Relaxed structures from a DFT study of interstitial Ca at the 90° Shockley partial in Si (Fd-3m)

They can include metastable forms and reference structures, such as a clean host or a free molecule. Learned potentials proposed many of the starting structures, and made any amorphous part.

The defect in the dipole's cell (CaSi576), relaxed in r2SCAN:
577
Lattice="18.8433 -18.9121 -0.0004 21.0148 18.9121 -0.0003 0 0 15.3992" pbc="T T T"
Si 16.459 -13.002 0.025
Si 23.097 -12.977 0.039
Si 18.674 -12.208 0.027
Si 25.269 -12.132 0.041
Si 11.93 -9.851 0.015
Si 25.248 -9.791 0.001
Si 7.477 -6.652 0.038
Si 9.708 -5.79 0.035
Si 35.92 0.383 0.04
Si 30.686 3.526 0.008
Si 30.69 5.899 0.003
Si 32.955 6.661 0.015
Si 26.249 9.064 0.001
Si 28.489 9.863 0.02
Si 15.187 12.171 0.035
Si 21.769 12.204 0.021
Si 17.385 12.942 0.003
Si 23.981 12.998 0.033
Si 17.324 15.275 0.015
Si 19.479 16.139 0.046
Si 21.023 -16.147 0.075
Si 16.569 -15.361 0.06
Si 9.7 -3.373 0.058
Si 31.961 -2.837 0.109
Si 5.085 -2.745 0.088
Si 38.12 -0.405 0.072
Si 35.381 2.711 0.065
Si 8.648 2.906 0.124
Si 4.353 3.58 0.087
Si 23.892 15.357 0.064
Si 4.759 -0.388 0.235
Si 2.508 0.407 0.151
Si 9.096 0.627 0.52
Si 32.638 -0.626 0.644
Si 11.358 0.635 1.424
Si 15.726 -0.397 1.705
Si 13.146 -3.477 1.823
Si 15.442 -2.744 1.828
Si 34.737 -0.605 1.786
Si 22.326 -0.393 1.824
Si 28.87 -0.43 1.797
Si 17.981 0.394 1.782
Si 24.559 0.418 1.819
Si 18.266 2.742 1.835
Si 11.772 2.917 1.787
Si 13.985 3.603 1.813
Si 15.276 -12.267 1.938
Si 15.27 -9.881 1.915
Si 21.955 -9.837 1.922
Si 28.524 -9.784 1.882
Si 17.506 -9.083 1.912
Si 10.812 -9.031 1.944
Si 24.152 -9.019 1.921
Si 30.743 -6.767 1.886
Si 17.542 -6.714 1.88
Si 24.177 -6.672 1.892
Si 10.828 -6.625 1.948
Si 13.084 -5.858 1.874
Si 19.775 -5.917 1.883
Si 26.387 -5.885 1.882
Si 19.876 -3.556 1.853
Si 26.464 -3.539 1.871
Si 28.686 -2.79 1.894
Si 22.107 -2.747 1.861
Si 24.916 2.759 1.869
Si 20.501 3.547 1.856
Si 27.207 3.512 1.905
Si 34.048 5.803 1.942
Si 14.049 5.942 1.855
Si 20.621 5.904 1.882
Si 27.31 5.887 1.904
Si 16.256 6.703 1.876
Si 22.852 6.701 1.894
Si 9.688 6.811 1.868
Si 16.284 9.046 1.913
Si 29.601 9.046 1.949
Si 22.898 9.062 1.919
Si 11.904 9.826 1.879
Si 18.486 9.838 1.917
Si 25.128 9.85 1.93
Si 18.464 12.187 1.947
Si 17.712 -16.154 1.985
Si 19.905 -15.35 1.992
Si 19.794 -12.995 1.955
Si 21.991 -12.192 1.957
Si 32.934 -6.006 1.984
Si 6.325 -5.885 1.969
Si 6.258 -3.512 2.002
Si 35.097 -2.906 1.958
Si 8.476 -2.648 2.018
Si 39.061 0.401 2.045
Si 31.715 2.655 2
Si 5.447 2.773 2.022
Si 34.071 3.387 1.954
Si 7.572 3.671 2.036
Si 7.512 6.003 1.97
Si 29.572 6.647 1.961
Si 25.114 12.219 1.955
Si 20.658 12.99 1.952
Si 20.566 15.343 1.979
Si 22.758 16.148 1.996
Si 32.914 -3.682 2.056
Si 1.449 -0.403 2.074
Si 5.824 0.426 2.184
Si 31.162 0.311 2.269
Si 8.099 -0.309 2.377
Si 12.368 -0.303 3.421
Si 14.655 0.407 3.604
Si 12.026 -2.647 3.739
Si 19.043 -0.404 3.722
Si 25.589 -0.392 3.745
Si 27.812 0.375 3.706
Si 14.986 2.752 3.731
Si 10.773 3.768 3.737
Si 18.628 -9.86 3.84
Si 25.229 -9.815 3.849
Si 14.161 -9.064 3.836
Si 20.845 -9.059 3.84
Si 27.425 -9.037 3.81
Si 14.193 -6.68 3.802
Si 20.874 -6.701 3.81
Si 27.427 -6.716 3.807
Si 29.646 -6.038 3.804
Si 16.444 -5.912 3.799
Si 23.088 -5.894 3.812
Si 29.658 -3.731 3.807
Si 16.54 -3.547 3.761
Si 23.181 -3.54 3.786
Si 18.797 -2.758 3.774
Si 25.398 -2.746 3.788
Si 21.284 0.407 3.755
Si 28.302 2.698 3.842
Si 21.577 2.756 3.784
Si 17.207 3.539 3.763
Si 23.834 3.554 3.802
Si 17.317 5.895 3.799
Si 23.954 5.915 3.819
Si 10.779 6.074 3.782
Si 19.534 6.692 3.811
Si 26.207 6.689 3.838
Si 12.995 6.753 3.784
Si 19.576 9.047 3.84
Si 13 9.075 3.808
Si 15.204 9.825 3.847
Si 21.789 9.846 3.848
Si 21.021 -16.152 3.922
Si 16.52 -15.386 3.881
Si 16.435 -13.022 3.865
Si 23.089 -12.987 3.887
Si 18.655 -12.222 3.868
Si 25.259 -12.149 3.888
Si 11.925 -9.868 3.862
Si 7.479 -6.653 3.889
Si 9.71 -5.791 3.886
Si 9.702 -3.374 3.907
Si 5.084 -2.748 3.938
Si 37.867 -0.418 3.897
Si 35.53 0.335 3.856
Si 35.307 2.705 3.873
Si 4.35 3.573 3.935
Si 30.683 5.823 3.905
Si 32.932 6.638 3.872
Si 26.249 9.066 3.855
Si 28.49 9.863 3.878
Si 15.183 12.154 3.9
Si 21.767 12.204 3.875
Si 17.362 12.967 3.882
Si 23.981 12.996 3.884
Si 17.292 15.31 3.93
Si 23.891 15.354 3.915
Si 19.448 16.151 3.903
Si 31.79 -2.869 3.977
Si 2.517 0.406 3.997
Si 8.649 2.905 3.974
Si 30.637 3.423 3.95
Si 4.765 -0.391 4.084
Si 9.099 0.627 4.369
Si 31.173 -0.633 4.451
Si 11.359 0.635 5.274
Si 28.969 -0.628 5.454
Si 15.723 -0.397 5.557
Si 17.977 0.393 5.636
Si 11.771 2.918 5.637
Si 28.522 -9.783 5.733
Si 30.737 -6.769 5.742
Si 17.555 -6.7 5.728
Si 24.155 -6.699 5.742
Si 13.084 -5.861 5.723
Si 19.787 -5.907 5.732
Si 26.358 -5.931 5.731
Si 26.407 -3.599 5.717
Si 13.146 -3.479 5.673
Si 19.888 -3.548 5.703
Si 28.616 -2.919 5.711
Si 15.441 -2.745 5.679
Si 22.122 -2.74 5.712
Si 22.352 -0.388 5.683
Si 24.591 0.417 5.689
Si 18.267 2.741 5.687
Si 24.928 2.76 5.73
Si 20.501 3.547 5.711
Si 13.983 3.604 5.663
Si 14.047 5.944 5.705
Si 20.622 5.903 5.733
Si 16.255 6.702 5.729
Si 22.854 6.7 5.748
Si 9.688 6.812 5.719
Si 11.904 9.826 5.734
Si 17.683 -16.157 5.81
Si 19.884 -15.359 5.827
Si 13.088 -13.034 5.796
Si 19.781 -13.003 5.798
Si 15.314 -12.223 5.788
Si 21.979 -12.203 5.803
Si 15.292 -9.851 5.763
Si 21.942 -9.85 5.77
Si 17.522 -9.064 5.76
Si 10.814 -9.036 5.793
Si 24.137 -9.04 5.77
Si 10.83 -6.63 5.797
Si 32.92 -5.974 5.817
Si 6.327 -5.886 5.82
Si 6.261 -3.514 5.85
Si 35.002 -2.773 5.834
Si 38.986 0.393 5.82
Si 27.218 3.519 5.766
Si 34.17 3.506 5.81
Si 27.314 5.888 5.768
Si 7.511 6.003 5.82
Si 29.576 6.647 5.823
Si 16.283 9.044 5.768
Si 29.603 9.043 5.807
Si 22.899 9.061 5.77
Si 18.484 9.839 5.768
Si 25.129 9.851 5.784
Si 18.458 12.188 5.801
Si 25.116 12.219 5.805
Si 20.65 12.999 5.799
Si 20.558 15.356 5.828
Si 22.751 16.152 5.838
Si 32.866 -3.642 5.889
Si 8.478 -2.648 5.866
Si 1.4 -0.404 5.876
Si 34.602 -0.429 5.895
Si 31.941 2.668 5.859
Si 5.45 2.773 5.869
Si 7.573 3.672 5.885
Si 5.832 0.428 6.029
Si 8.104 -0.309 6.227
Si 32.336 0.341 6.208
Si 12.366 -0.303 7.271
Si 28.038 0.306 7.459
Si 14.653 0.408 7.455
Si 16.449 -5.908 7.648
Si 16.544 -3.545 7.611
Si 23.195 -3.53 7.64
Si 18.802 -2.757 7.623
Si 25.416 -2.737 7.637
Si 12.026 -2.647 7.588
Si 19.046 -0.404 7.572
Si 25.735 -0.392 7.555
Si 21.29 0.407 7.603
Si 28.383 2.659 7.647
Si 14.982 2.754 7.582
Si 21.584 2.756 7.635
Si 17.204 3.537 7.612
Si 10.772 3.769 7.588
Si 17.316 5.892 7.648
Si 10.778 6.075 7.633
Si 12.996 6.753 7.635
Si 16.563 -15.355 7.736
Si 16.462 -12.996 7.715
Si 23.086 -12.988 7.734
Si 18.675 -12.205 7.719
Si 25.257 -12.15 7.738
Si 11.931 -9.86 7.715
Si 18.64 -9.845 7.69
Si 25.228 -9.816 7.699
Si 14.169 -9.057 7.685
Si 20.853 -9.05 7.691
Si 27.425 -9.035 7.662
Si 7.48 -6.653 7.742
Si 14.197 -6.675 7.652
Si 20.883 -6.692 7.662
Si 27.429 -6.714 7.659
Si 29.648 -6.027 7.662
Si 23.096 -5.885 7.664
Si 9.711 -5.792 7.735
Si 29.658 -3.719 7.655
Si 35.368 2.753 7.737
Si 23.842 3.554 7.657
Si 30.715 5.793 7.74
Si 23.958 5.915 7.673
Si 19.532 6.69 7.659
Si 26.21 6.691 7.692
Si 32.95 6.652 7.722
Si 19.577 9.045 7.686
Si 13.001 9.075 7.661
Si 26.252 9.067 7.709
Si 15.199 9.845 7.693
Si 21.788 9.849 7.694
Si 28.492 9.863 7.731
Si 15.171 12.181 7.739
Si 21.768 12.208 7.717
Si 17.353 12.994 7.719
Si 23.98 13.001 7.729
Si 21.013 -16.151 7.758
Si 9.703 -3.375 7.756
Si 31.796 -2.857 7.828
Si 5.086 -2.743 7.78
Si 37.984 -0.396 7.775
Si 2.495 0.404 7.807
Si 35.738 0.403 7.764
Si 8.648 2.906 7.824
Si 30.724 3.378 7.766
Si 4.345 3.571 7.778
Si 17.263 15.345 7.75
Si 23.894 15.36 7.756
Si 19.439 16.157 7.751
Si 4.751 -0.388 7.911
Si 31.367 -0.573 8.237
Si 9.1 0.629 8.218
Si 11.358 0.637 9.125
Si 29.119 -0.568 9.323
Si 15.723 -0.397 9.406
Si 13.146 -3.477 9.523
Si 15.442 -2.745 9.528
Si 22.388 -0.388 9.51
Si 17.978 0.393 9.485
Si 24.647 0.4 9.489
Si 18.264 2.741 9.535
Si 11.771 2.92 9.488
Si 13.982 3.607 9.515
Si 13.106 -13.021 9.646
Si 19.798 -12.989 9.649
Si 15.33 -12.211 9.638
Si 15.299 -9.842 9.614
Si 21.954 -9.838 9.621
Si 28.523 -9.783 9.584
Si 17.529 -9.056 9.611
Si 10.817 -9.032 9.643
Si 24.148 -9.026 9.62
Si 30.742 -6.765 9.594
Si 17.559 -6.694 9.579
Si 24.171 -6.682 9.593
Si 10.83 -6.626 9.648
Si 13.085 -5.859 9.573
Si 19.791 -5.903 9.582
Si 26.377 -5.904 9.583
Si 26.448 -3.565 9.565
Si 19.893 -3.544 9.553
Si 28.662 -2.857 9.561
Si 22.128 -2.738 9.56
Si 24.962 2.746 9.567
Si 20.498 3.546 9.555
Si 27.266 3.484 9.577
Si 14.046 5.948 9.558
Si 20.621 5.902 9.58
Si 27.333 5.864 9.603
Si 16.254 6.705 9.575
Si 22.85 6.704 9.594
Si 9.686 6.813 9.57
Si 16.283 9.048 9.608
Si 22.898 9.065 9.617
Si 11.906 9.829 9.587
Si 18.484 9.842 9.609
Si 25.126 9.857 9.629
Si 18.462 12.192 9.629
Si 20.657 12.996 9.642
Si 17.722 -16.14 9.662
Si 19.913 -15.344 9.68
Si 21.993 -12.191 9.654
Si 32.924 -5.958 9.672
Si 6.324 -5.877 9.665
Si 32.869 -3.625 9.742
Si 6.259 -3.507 9.696
Si 35.015 -2.762 9.679
Si 8.478 -2.646 9.714
Si 1.467 -0.397 9.733
Si 34.712 -0.405 9.715
Si 39.094 0.417 9.677
Si 31.99 2.644 9.703
Si 5.441 2.774 9.716
Si 34.198 3.522 9.661
Si 7.567 3.671 9.734
Si 7.509 6.003 9.669
Si 29.595 6.624 9.655
Si 29.611 9.031 9.652
Si 25.114 12.225 9.651
Si 20.571 15.351 9.661
Si 22.763 16.152 9.682
Si 5.819 0.427 9.867
Si 8.095 -0.307 10.069
Si 32.476 0.334 10.065
Si 12.365 -0.303 11.121
Si 27.994 0.328 11.241
Si 14.652 0.407 11.303
Si 12.025 -2.647 11.438
Si 19.059 -0.403 11.413
Si 25.715 -0.39 11.404
Si 21.308 0.406 11.432
Si 14.984 2.751 11.43
Si 10.77 3.771 11.438
Si 18.646 -9.838 11.541
Si 14.173 -9.053 11.536
Si 20.86 -9.045 11.542
Si 27.429 -9.028 11.512
Si 14.198 -6.672 11.502
Si 20.887 -6.688 11.512
Si 27.435 -6.707 11.51
Si 29.655 -6.016 11.514
Si 16.451 -5.905 11.498
Si 23.101 -5.883 11.515
Si 29.672 -3.708 11.5
Si 16.545 -3.543 11.46
Si 23.202 -3.528 11.489
Si 18.804 -2.755 11.471
Si 25.424 -2.734 11.485
Si 35.874 0.422 11.548
Si 28.392 2.663 11.502
Si 21.584 2.756 11.474
Si 17.205 3.54 11.461
Si 23.841 3.549 11.48
Si 17.316 5.896 11.496
Si 23.956 5.912 11.512
Si 10.778 6.078 11.484
Si 19.533 6.69 11.505
Si 26.207 6.687 11.517
Si 12.994 6.762 11.489
Si 19.578 9.044 11.528
Si 13 9.086 11.517
Si 26.25 9.066 11.547
Si 15.206 9.837 11.538
Si 21.789 9.848 11.543
Si 21.02 -16.147 11.619
Si 16.598 -15.341 11.587
Si 16.476 -12.983 11.566
Si 23.09 -12.983 11.587
Si 18.687 -12.196 11.571
Si 25.261 -12.145 11.589
Si 11.934 -9.856 11.565
Si 25.232 -9.81 11.55
Si 7.477 -6.646 11.584
Si 9.709 -5.789 11.584
Si 9.701 -3.372 11.606
Si 5.088 -2.743 11.632
Si 38.082 -0.395 11.607
Si 35.413 2.762 11.573
Si 30.744 3.359 11.592
Si 4.35 3.576 11.634
Si 30.726 5.785 11.585
Si 32.96 6.657 11.568
Si 28.488 9.871 11.564
Si 15.19 12.168 11.573
Si 21.771 12.206 11.564
Si 17.374 12.976 11.557
Si 23.982 13 11.579
Si 17.307 15.323 11.564
Si 23.896 15.359 11.606
Si 19.474 16.151 11.589
Si 31.798 -2.821 11.681
Si 2.53 0.412 11.673
Si 8.645 2.908 11.673
Si 4.773 -0.386 11.771
Si 31.336 -0.523 12.018
Si 9.089 0.628 12.067
Si 11.353 0.634 12.973
Si 28.889 -0.631 13.139
Si 15.727 -0.397 13.252
Si 17.984 0.393 13.327
Si 24.615 0.411 13.325
Si 11.769 2.916 13.336
Si 28.529 -9.771 13.436
Si 17.561 -6.69 13.429
Si 24.16 -6.696 13.446
Si 13.084 -5.859 13.423
Si 19.792 -5.9 13.432
Si 26.364 -5.926 13.437
Si 26.42 -3.598 13.419
Si 13.146 -3.477 13.372
Si 19.893 -3.542 13.402
Si 28.628 -2.905 13.412
Si 15.442 -2.745 13.378
Si 22.127 -2.735 13.406
Si 22.368 -0.382 13.362
Si 18.269 2.742 13.382
Si 24.922 2.754 13.408
Si 20.503 3.547 13.401
Si 27.211 3.507 13.381
Si 13.982 3.602 13.362
Si 14.048 5.942 13.404
Si 20.622 5.904 13.429
Si 27.311 5.881 13.439
Si 16.255 6.705 13.426
Si 22.853 6.7 13.439
Si 9.69 6.821 13.422
Si 11.907 9.853 13.444
Si 17.714 -16.146 13.529
Si 19.907 -15.346 13.542
Si 13.124 -12.996 13.495
Si 19.794 -12.992 13.505
Si 15.345 -12.197 13.49
Si 21.99 -12.195 13.508
Si 15.305 -9.832 13.465
Si 21.949 -9.844 13.474
Si 17.535 -9.051 13.462
Si 10.814 -9.03 13.489
Si 24.143 -9.034 13.472
Si 30.751 -6.733 13.453
Si 10.828 -6.625 13.497
Si 32.952 -5.978 13.505
Si 6.324 -5.882 13.516
Si 32.927 -3.65 13.542
Si 6.257 -3.51 13.55
Si 35.083 -2.82 13.498
Si 34.978 -0.455 13.49
Si 39.123 0.417 13.539
Si 32.091 2.729 13.515
Si 34.288 3.552 13.515
Si 7.514 6.009 13.521
Si 29.566 6.658 13.463
Si 16.284 9.048 13.46
Si 22.898 9.062 13.466
Si 29.6 9.054 13.485
Si 18.49 9.829 13.455
Si 25.128 9.851 13.476
Si 18.473 12.174 13.472
Si 25.114 12.221 13.502
Si 20.663 12.99 13.493
Si 20.579 15.345 13.514
Si 22.768 16.151 13.536
Si 8.475 -2.646 13.566
Si 1.488 -0.396 13.591
Si 5.446 2.777 13.571
Si 7.572 3.675 13.587
Si 32.818 0.339 13.69
Si 5.82 0.429 13.733
Si 8.095 -0.307 13.927
Ca 30.458 0.759 14.903
Si 12.367 -0.303 14.969
Si 27.787 0.313 15.185
Si 14.656 0.407 15.151
Si 16.447 -5.909 15.349
Si 16.542 -3.545 15.31
Si 23.177 -3.541 15.342
Si 18.8 -2.757 15.32
Si 25.399 -2.765 15.339
Si 12.025 -2.647 15.288
Si 19.047 -0.404 15.264
Si 25.572 -0.415 15.284
Si 21.29 0.408 15.285
Si 28.25 2.716 15.336
Si 14.986 2.752 15.279
Si 21.58 2.757 15.328
Si 17.207 3.538 15.309
Si 23.834 3.553 15.338
Si 10.772 3.768 15.287
Si 17.318 5.894 15.346
Si 10.78 6.074 15.331
Si 12.997 6.752 15.333
Si 18.636 -9.849 15.394
Si 14.169 -9.056 15.386
Si 20.85 -9.053 15.393
Si 27.449 -8.996 15.364
Si 14.195 -6.674 15.353
Si 20.876 -6.697 15.363
Si 27.473 -6.662 15.362
Si 23.088 -5.893 15.365
Si 29.694 -5.916 15.373
Si 29.738 -3.565 15.372
Si 23.953 5.914 15.365
Si 19.534 6.692 15.358
Si 26.205 6.686 15.373
Si 19.576 9.048 15.385
Si 13.004 9.073 15.357
Si 15.205 9.838 15.391
Si 21.79 9.845 15.395
